First-principles data

[r2SCAN molecular dynamics] SiGe (space group No. 216), Si PKA, bonded to 4 Ge, 144-atom cell at 0 K, kicked along [-1 0.15 0.55], 46° from pointing at a bonded neighbour, on a line that passes 1.1 Å from the Ge atom 4.5 Å ahead: max. PKA displacement (E_PKA = 6.91 eV) = 2.20 Å, max. PKA displacement (E_PKA = 8.29 eV) = 2.56 Å, max. PKA displacement (E_PKA = 9.95 eV) = 2.92 Å, max. PKA displacement (E_PKA = 11.9 eV) = 3.20 Å, max. PKA displacement (E_PKA = 14.3 eV) = 3.38 Å, max. PKA displacement (E_PKA = 17.2 eV) = 3.48 Å
[harmonic transition-state theory on RPBE//rev-vdW-DF2] reaction Ru(Me-amd)2(CO)2* → Ru(Me-amd)2(CO)* + CO* on Ru(0001) precovered with 13.2 Al per nm², 1.59 nm² cell, Me-amd: N,N'-dimethylacetamidinate (remark: the surface itself rearranges; the search may have missed a lower arrangement of the layer; may be too fast, as any rise to the separated fragments isn't counted): log10 of the reactive sticking coefficient at 300 °C = -39.2
[r2SCAN+rVV10] one adsorbed Ir atom on a (111)-oriented Pt substrate compressed by 3% along both in-plane directions (remark: this method missed its lab check on metal adatoms; the program warned about an electronic state): energy of adsorption from the free atom (negative for stable adsorption) = -4.655 eV
[B3LYP-D4/C-PCM] Si-O bond cleavage in Si(OH)3-OH by HF2⁻ in aqueous solution, 6 further explicit waters, etchant at 1 mol/L, associative path (remark: this method missed its lab check): increase in Gibbs energy at 25 °C across the pair of points setting the barrier in ωB97M-V = 45.1 kJ/mol